| formula | symmetry | case | functional | remark | result |
|---|---|---|---|---|---|
| tetragonal CuAsSe2 | P-4m2, tetragonal | - | PET-OMAD-S (machine-learned potential) | - | average volume per atom 22 Å^3/atom |
| NaLiMg2F6 | Amm2 | - | DFT-LDA | - | CBM effective mass 0.57 m₀ |
| monoclinic AlY3O6 | Cm, monoclinic | (001)-plane biaxial strain: -1.2% | DFT (PBE) | - | directionally averaged hole effective mass (harmonic mean) 2.847 m₀ |
| monoclinic Ga2In2SbAs3 | Pm, monoclinic | - | PET-OMat-S (machine-learned potential) | without LO-TO splitting | highest-frequency Γ mode without LO–TO splitting 237 cm⁻¹ |
| cubic PbMg3F8 | Pm-3m, cubic | - | PBEsol+D3 | without LO-TO splitting | highest-frequency Γ mode without LO–TO splitting 479 cm⁻¹ |
| tetragonal VBiSr2O6 | I4/m, tetragonal | - | MACE-MPA-0+D3(BJ) (machine-learned potential) | without LO-TO splitting | highest-frequency Γ mode without LO–TO splitting 691 cm⁻¹ |
| trigonal ordered AlSe0.75S0.25 | P3m1, trigonal | - | hybrid DFT (HSE06) | - | calculated E_g^dir 3.034 eV |
| Ga5AlN6 | P31m | +1.5% biaxial strain in the (0001) plane | PET-OMat-S+D3(BJ) (machine-learned potential) | - | average volume per atom 12 Å^3/atom |